First-principles data

DFT (r2SCAN) gives cobalt substituted for aluminum at the coincidence-site-lattice (CSL) interface of Al3Sc(111) and Ru(0001) (substituting on the most compressed Al site, one solute atom per 0.87 nm², matched at 3:13 surface cells, rotated by 16.1°, Ru strained by 2.7% and 2.7%) (remark: not checked against measurements; an idealized interface, with no sites tried inside the Ru) an energy of the segregated solute minus that of the solute on a substitutional site in bulk Al3Sc of 0.31 eV.
LAK on r2SCAN geometries predicts that an O atom (bonded to 1 In and 2 Ga; 3.48 Å from the defect) at an O vacancy (charge +2; the missing O was bonded to 3 Ga; nearest metals Ga at 1.7 Å, Ga at 2.1 Å, Ga at 2.2 Å, Ga at 2.5 Å and Ga at 3.3 Å) in amorphous indium gallium oxide with an atomic In:Ga ratio of 1:5 (remark: such values missed their lab check; a learned potential made the glass) has an oxygen-17 quadrupolar coupling C_Q of 4.84 MHz.
LAK on r2SCAN geometries predicts that an In atom (bonded to 6 O; 3.47 Å from the defect) at an O vacancy holding one H (charge +1; as H on metal; the missing O was bonded to 4 Zn; nearest metals Zn at 1.9 Å, Zn at 1.9 Å, Zn at 2.0 Å, Zn at 2.5 Å and Zn at 3.5 Å) in amorphous indium zinc oxide with an atomic In:Zn ratio of 1:2 (remark: such values missed their lab check, which had only other elements; a learned potential made the glass; the sign means little, as η is near 1) has a quadrupole coupling constant C_Q of ¹¹⁵In of -218 MHz.
HSE06 on r2SCAN geometries predicts that an O atom (bonded to 3 Ga at 1.87 to 1.89 Å) in amorphous gallium zinc oxide with an atomic Ga:Zn ratio of 2:1 (defect-free, quenched sample 6) (remark: such values missed their lab check; a learned potential made the glass) has an oxygen-17 quadrupolar coupling C_Q of 5.87 MHz.